First-principles data

Rh<sub>4</sub>SnAs (space group R-3m, rhombohedral); DFT-PBE; average DOS within approximately ±0.2 eV of the Fermi level: 0.569 states/eV per atom
CrN (space group P-6m2, hexagonal); TPSS; average DOS within approximately ±0.2 eV of the Fermi level: 0.725 states/eV per atom; average Fermi velocity: 3.283 10⁵ m/s
Fe<sub>4</sub>PtNi<sub>3</sub> (space group P4/mmm, tetragonal), shear strain of +6.75% between the [001] and [110] directions; DFT-PBEsol; average DOS within approximately ±0.2 eV of the Fermi level: 0.671 states/eV per atom; electron spin polarization in an energy window around E<sub>F</sub>: -34.96 %; maximum spin magnetic moment on a single atom: 2.635 Bohr magnetons; strain energy E<sub>s</sub>: 22.09 meV atom⁻¹; shearing stress: 9.108 GPa
B2 ScAg (space group Pm-3m, cubic); DFT-PBE; average DOS within approximately ±0.2 eV of the Fermi level: 0.871 states/eV per atom; average Fermi velocity: 4.268 10⁵ m/s
B2 TiRu (space group Pm-3m, cubic); DFT-PBEsol; average DOS within approximately ±0.2 eV of the Fermi level: 0.254 states/eV per atom; average Fermi velocity: 7.363 10⁵ m/s; melting point: 2493 K [observed: melting point 2120 °C (CsCl type)]
SnGe (space group Pmna), +0.5% biaxial strain in the (001) plane; DFT (LDA); average DOS within approximately ±0.2 eV of the Fermi level: 0.110 states/eV per atom
WAg (space group Pm-3m, cubic), P = 8 GPa; DFT-r2SCAN; average DOS within approximately ±0.2 eV of the Fermi level: 1.133 states/eV per atom; average Fermi velocity: 4.068 10⁵ m/s
VN (space group P6<sub>3</sub>/mmc, hexagonal), ε<sub>biax</sub> = -1% in the (0001) plane; DFT (LDA); average DOS within approximately ±0.2 eV of the Fermi level: 0.410 states/eV per atom; average Fermi velocity: 2.911 10⁵ m/s; strain energy E<sub>s</sub>: 3.325 meV atom⁻¹; average in-plane stress (σ<sub>xx</sub> + σ<sub>yy</sub>)/2 (tensile > 0): -7.463 GPa
HfZrTiN<sub>3</sub> (space group P3m1, trigonal); DFT (LDA); average DOS within approximately ±0.2 eV of the Fermi level: 0.327 states/eV per atom
PtNi<sub>2</sub> (space group I4/mmm, tetragonal); DFT-PBE; average DOS within approximately ±0.2 eV of the Fermi level: 1.570 states/eV per atom; average Fermi velocity: 2.846 10⁵ m/s; electron spin polarization in an energy window around E<sub>F</sub>: -70.32 %; maximum spin magnetic moment on a single atom: 0.708 Bohr magnetons
Hf<sub>3</sub>NbN<sub>4</sub> (space group R-3m, rhombohedral); rSCAN; average DOS within approximately ±0.2 eV of the Fermi level: 0.327 states/eV per atom
Ge<sub>2</sub>Si<sub>2</sub>C (space group R3m, rhombohedral), ε<sub>biax</sub> = -1% in the (0001) plane; DFT-PBEsol; average DOS within approximately ±0.2 eV of the Fermi level: 0.175 states/eV per atom; average in-plane stress (σ<sub>xx</sub> + σ<sub>yy</sub>)/2 (tensile > 0): -1.919 GPa
MgCuGe<sub>2</sub>O<sub>4</sub> (space group Pm, monoclinic); DFT-PBE (remark: doubtful); average DOS within approximately ±0.2 eV of the Fermi level: 0.342 states/eV per atom; maximum spin magnetic moment on a single atom: 0.250 Bohr magnetons
SiC (space group Ama2); DFT-PBEsol; average DOS within approximately ±0.2 eV of the Fermi level: 0.183 states/eV per atom
hcp Ti, +2.4% (0001) biaxial strain, out-of-plane dimension fixed; DFT-PBEsol; average DOS within approximately ±0.2 eV of the Fermi level: 1.109 states/eV per atom; average Fermi velocity: 2.671 10⁵ m/s; strain energy E<sub>s</sub>: 13.02 meV atom⁻¹; average in-plane stress (σ<sub>xx</sub> + σ<sub>yy</sub>)/2 (tensile > 0): 5.918 GPa
Sn<sub>2</sub>CGe (space group R3m, rhombohedral), +2.25% (0001) biaxial strain, out-of-plane dimension fixed; revPBE; average DOS within approximately ±0.2 eV of the Fermi level: 0.170 states/eV per atom